eta-Cu2In (P6_3/mmc), at a pressure of 7.5 GPa; r²SCAN; density of states within about 0.2 eV of the Fermi energy 0.177 states/eV per atom